Calculations on InGa2ScN4 in P-42m with SevenNet-0 (machine-learned potential) yield a bulk modulus of 145 GPa. Calculations on NbTa in P4/mmm with GGA-PBEsol (remark: without LO-TO splitting) yield a highest Γ-point phonon frequency of 195 1/cm. With LDA, we obtain for GeO₈Zr₃ in I4̄2m, #121 (under biaxial strain of -0.8% in the (001) plane) a ΔE vs. the undeformed cell of 2.317 meV atom⁻¹ and a mean in-plane stress (negative in compression) of -4.385 GPa. Calculations on VAsCl in Amm2 (-2.4% uniaxial strain along [001]) with PBE+D3(BJ) yield a longest Cl–X distance (X = first-shell neighbor) of 2.391 angstrom and an average Poisson strain of 1.130 %. Calculations on CdCu₂O₆Sn₃ in P4mm, #99 (under biaxial strain of -1.5% in the (001) plane) with PBE+D3(BJ) yield a lattice constant a of 3.827 angstrom, a c of 11.97 angstrom, a calculated density of 6.554 g/cc, a mean nearest-neighbour (NN) spacing of 2.090 angstrom, a minimum first-shell distance around Sn of 2.209 angstrom and a longest Sn–X distance (X = first-shell neighbor) of 2.287 angstrom. Calculations on BeN₂Ti in P6̄m2, #187 with PBE+D3(BJ) (remark: doubtful) yield an enthalpy of formation of -0.40 eV atom⁻¹. With WC, we obtain for cubic BH₄K in F4̄3m, #216 (under uniaxial strain of +2% in the [110] direction, other dimensions fixed) a harmonic mean of the directional hole effective masses of 1.478 m_0, a ΔE vs. the undeformed cell of 0.053 meV atom⁻¹ and an applied uniaxial stress (σ > 0 for tension) of 0.535 GPa. Calculations on ordered Mg₀.₅Cd₀.₅SnO₂ in P4mm, #99 with rev-vdW-DF2 yield an enthalpy of formation of -1.51 eV atom⁻¹.